silicon substituted for carbon near the interface of SiO<sub>2</sub> with the (1-100) face of 4H-SiC (2.1 Å into the 4H-SiC from interface 2, at a site bonded to 4 Si, Fermi level at the VBM of 4H-SiC, against Si and graphite) was studied in HISS (remark: one site in one model; not checked against measurements), where its formation energy (q = +1) equals 4.00 eV and its formation energy (q = 0) equals 4.54 eV. COOH adsorbed on Rh(111) precovered with 9.9 F per nm² (1.01 nm² cell) was studied in r2SCAN+rVV10//rev-vdW-DF2 (remark: the same calculation in rev-vdW-DF2 missed its lab check on clean surfaces; the slab's lower magnetic state isn't used), where its formation energy E<sub>f</sub> with respect to gaseous H<sub>2</sub>O, CH<sub>4</sub> and H<sub>2</sub> equals 1.23 eV and its adsorption energy difference from the bare surface (positive if weaker) equals 0.02 eV. Within HSE, a silicon vacancy (V_Si) in the vicinity of the Si(001)-Si<sub>4</sub>O<sub>5</sub>N<sub>2</sub> interface (3.4 Å into the Si from interface 1, at a site bonded to 4 Si, Fermi level at the VBM of Si, against Si) (remark: one site in one model; a nearby site is lower; a lower state of another sort isn't counted; not converged with the cell's size; not checked against measurements) is found to have a formation energy (q = -2) of 6.19 eV. Within r²SCAN, interstitial Zn near the interface of amorphous SiO2 on amorphous InGaZnO4 (model 2) (0.7 Å into the amorphous SiO2 from interface 1, bonded to 4 O at charge +2, bonded to 4 O at charge 0, Fermi level at the VBM of amorphous InGaZnO4, against hcp Zn) (remark: one site in one model; not converged with the cell's size; not checked against measurements) is found to have a formation energy (q = +1) of -1.42 eV. F occupying the oxygen site in amorphous 3:1:1 In-Ga-Zn oxide (at an O site originally bonded to Ga at 1.87 Å, In at 2.18 Å, In at 2.25 Å, In at 2.30 Å, Fermi level at the conduction band minimum, against ½F2 and ½O2) was studied in HSE06 (relaxed in HSE06) (remark: a learned potential made the glass; not checked against measurements; one site in one model), where its defect formation energy, q = +1 equals -0.75 eV. Within r2SCAN+rVV10//rev-vdW-DF2, Ir(cyclo[C(CH2)CHCHCHCH]) adsorbed on Ir(211) precovered with 3.7 O per nm² (1.09 nm² cell) (remark: the same calculation in rev-vdW-DF2 missed its lab check on clean surfaces) is found to have a formation energy, ΔE<sub>form</sub>, using solid Ir, CH<sub>4</sub> gas and H<sub>2</sub> gas as references of 5.38 eV. Ga_As near the interface of pseudomorphic In<sub>0.5</sub>Ga<sub>0.5</sub>As on InP(001) (6.7 Å into the In0.5Ga0.5As from interface 1, at a site bonded to 2 Ga + 2 In, Fermi level at the VBM of In0.5Ga0.5As, against α-Ga and grey As) was studied in HISS (remark: one site in one model; a hybrid's energy for a metal is a doubtful reference; not checked against measurements), where its formation energy (q = 0) equals 2.44 eV, its formation energy (q = -1) equals 2.98 eV and its formation energy (q = -2) equals 3.90 eV. Within rev-vdW-DF2, the Hf(CH<sub>3</sub>O)(CH<sub>3</sub>) adsorbate on the Hf/N-terminated HfN(100) facet (remark: this method missed its lab check) is found to have an energy of formation from Hf(s), CH<sub>4</sub>(g), H<sub>2</sub>O(g) and H<sub>2</sub>(g) of -0.33 eV. Within r2SCAN+rVV10//rev-vdW-DF2, SiHI2 adsorbed on Si-terminated MnP-type RhSi(011) (axes b < a < c) precovered with 4.4 CH2CHCH2 per nm² (1.58 nm² cell) (remark: the same calculation in rev-vdW-DF2 missed its lab check on clean surfaces; the layer rearranges into a higher form than its reference, and a lower one may exist) is found to have a formation energy E<sub>f</sub> with respect to gaseous HI, SiH<sub>4</sub> and H<sub>2</sub> of -2.32 eV. the CH<sub>2</sub>CCHCO adsorbate on the Al/Ru-terminated RuAl(110) facet was studied in RPBE//rev-vdW-DF2 (remark: the same calculation in rev-vdW-DF2 missed its lab check), where its formation energy E<sub>f</sub> with respect to gaseous CH<sub>4</sub>, H<sub>2</sub>O and H<sub>2</sub> equals 5.96 eV. interstitial O near SiO<sub>2</sub> on Si-strained Si<sub>0.5</sub>Ge<sub>0.5</sub>(001) (1.7 Å into the Si0.5Ge0.5 from interface 1, bonded to 2 Si at charge 0, bonded to 3 Si at charge -2, Fermi level at the VBM of Si0.5Ge0.5, against O2 molecules) was studied in HSE (remark: one site in one model; its depth differs with its charge; not checked against measurements), where its formation energy (q = -1) equals 0.00 eV and its formation energy (q = -2) equals 0.51 eV. Within r2SCAN+rVV10//rev-vdW-DF2, atomic H adsorbate on Si-terminated PtSi(011), indexed with b < a < c, with a preadsorbed Pt density of 7.6 per nm² (1.58 nm² cell) (remark: the same calculation in rev-vdW-DF2 missed its lab check on clean surfaces; the surface itself rearranges; the layer rearranges into a lower form than its reference) is found to have a H<sub>2</sub>(g)-referenced formation energy of -0.75 eV and an adsorption energy difference from the bare surface (positive if weaker) of 0.07 eV. Al(N(CH<sub>3</sub>)<sub>2</sub>)Cl bound to the Al termination of NiAl(100) was studied in optB88-vdW//rev-vdW-DF2 (remark: the same calculation in rev-vdW-DF2 missed its lab check), where its formation energy with Al(s), CH<sub>4</sub>(g), NH<sub>3</sub>(g), HCl(g) and H<sub>2</sub>(g) as reference species equals -1.99 eV. Within r2SCAN+rVV10//rev-vdW-DF2, an adsorbed H atom on the Si-terminated CoSi<sub>2</sub>(111) surface precovered with 1.8 PF<sub>3</sub>/nm² (1.12 nm² cell) (remark: the same calculation in rev-vdW-DF2 missed its lab check on clean surfaces) is found to have a H<sub>2</sub>(g)-referenced formation energy of -0.46 eV and an adsorption energy difference from the bare surface (positive if weaker) of 0.04 eV. Within optB88-vdW//rev-vdW-DF2, SiH<sub>3</sub> adsorbed on Si-terminated Mo<sub>3</sub>Si(110) precovered with 7.4 Br per nm² (1.35 nm² cell) (remark: the same calculation in rev-vdW-DF2 missed its lab check on clean surfaces; the layer rearranges into a higher form than its reference, and a lower one may exist; an adsorbed state may be short-lived) is found to have a formation energy with SiH<sub>4</sub>(g) and H<sub>2</sub>(g) as reference states of 0.40 eV and an adsorption energy difference from the bare surface (positive if weaker) of 1.38 eV. Within optB88-vdW//rev-vdW-DF2, Ni(cyclo[C(CHCH3)CHCHCHCH])(EtCp) adsorbed on Al-terminated Ni2Al3(10-11) (remark: the same calculation in rev-vdW-DF2 missed its lab check; some starts fell apart, so it may be short-lived) is found to have a formation energy, ΔE<sub>form</sub>, using solid Ni, CH<sub>4</sub> gas and H<sub>2</sub> gas as references of 10.65 eV.